Simulation summary

triclinic C6H6N4O3Pb (P-1); r²SCAN+SOC; r2SCAN gap with SOC: 2.73 eV